First-principles data

| compound | symmetry | case | method | remark | result |
|---|---|---|---|---|---|
| ordered Ti0.25Zr0.75O2 | #38 | - | DFT-PBE | - | density 5.527 g/cm³; mean distance to the nearest neighbour 2.007 Å; lattice constant a 3.582 Å; lattice constant b 7.113 Å; lattice constant c 10.60 Å; mean distance from the Ti site to its 4 nearest neighbours 1.958 Å |
| CuNiPtMo9 | #99 | +0.8% biaxial strain in the (001) plane | MACE-MPA-0 (machine-learned potential) | - | energy relative to the unstrained cell 0.794 meV/atom; mean in-plane stress, positive in tension 1.006 GPa |
| Ga5Cd3 | #25 | - | PBE+D3(BJ) | - | density of states within about 0.2 eV of the Fermi level 0.352 states/eV per atom |
| MoZrN2 | #187 | - | SCAN | - | density of states within about 0.2 eV of the Fermi level 0.433 states/eV per atom; mean Fermi velocity 2.646 10⁵ m/s |
| CoCl2 | - | sheet, +1.2% biaxial strain in its plane | DFT-PBE | - | electron affinity 5.94 eV |
| MnCrTe2 | #164 | on the lattice of CrFeTe2 | DFT-PBEsol | doubtful | net moment 1.39 μB per atom |
| ordered In0.5Ga0.5N | #122 | - | DFT-r2SCAN | doubtful: it includes the strain energy of another functional's geometry | energy relative to the P-6m2 structure -297.8 meV/atom |
| TiMnO2Br2 | #25 | +1% uniaxial strain along [100] | DFT (LDA) | - | largest spin moment on one atom 4.567 μB; energy relative to the unstrained cell 0.740 meV/atom; uniaxial stress, positive in tension 1.342 GPa |